HSEsol gives the (10-10) surface of D019 Fe3Ga (space group P63/mmc) (8.8 Å film) (remark: doubtful) a work function φ of 4.58 eV.
DFT (r2SCAN) predicts that the Ti₃CoZn₂ (110) surface (space group No. 123) (film thickness 8.5 Å) has a work function φ of 4.25 eV.
optB88-vdW predicts that a (101)-cut slab of Ir₃Si (roughly 11 Å in thickness, outermost Ir sites occupied by Pt) has a work function φ of 5.29 eV.
hybrid DFT (HSE06) gives the Ta₃Al₂C (001) surface (space group No. 213) (film thickness 3.5 Å) (remark: doubtful) a work function φ of 4.08 eV.
WC predicts that the (11-20) surface of MgB (space group R-3m) (4.7 Å film) has a work function φ of 3.85 eV.
hybrid DFT (HSE06) predicts that the Ca₃Mg₂In₃ (010) surface (space group No. 71) (film thickness 9.8 Å) has a work function φ of 3.21 eV.
hybrid DFT (HSE06) predicts that the Zr₂Ta₂MoC₅ (010) surface (space group No. 44) (film thickness 6.8 Å) has a work function φ of 3.38 eV.
hybrid DFT (HSE06) predicts that the Rh₃NiAl₆ (112̄0) surface (space group No. 156) (film thickness 8.2 Å) has a work function φ of 4.63 eV.
DFT (r2SCAN) predicts that the In₄PAs₂Sb (100) surface (space group No. 121) (film thickness 15.4 Å) (remark: doubtful) has a work function φ of 4.57 eV.
DFT (PBEsol) predicts that the Hf₃Mn₂Fe (101) surface (space group No. 123) (film thickness 11.8 Å) has a work function φ of 3.40 eV.
DFT (PBEsol) predicts that the Y₃CuGa₂Al₃ (101̄0) surface (space group No. 189) (film thickness 6.0 Å) has a work function φ of 3.37 eV.
vdW-DF gives the Ti₂W₂CN (100) surface (space group No. 119) (film thickness 8.4 Å) a work function φ of 3.56 eV.